First-principles data

1. hafnium oxide (Pca2_1, #29), pair made of a missing O atom and a missing O atom (v(O)–v(O)), charge -1, spin 1/2, on the O site with 4 Hf at a mean 2.18 Å and the O site with 4 Hf at a mean 2.18 Å, about C1 symmetry, nucleus: Hf with 5 O at 2.04 to 2.26 Å, 3.26 Å from the atom with the most spin: hybrid DFT (HSE06) (remark: hardly checked against measurements for such a metal; this charge is never the stable one; the electron may be partly the host's own; the orbital term is left out, and may be large; the isotropic part lacks core polarization) ¹⁷⁷Hf A-tensor eigenvalue of smallest magnitude 74.6 MHz, ¹⁷⁷Hf principal hyperfine coupling constant (middle by magnitude) 76.6 MHz, largest-magnitude principal value of the ¹⁷⁷Hf hyperfine tensor 94.0 MHz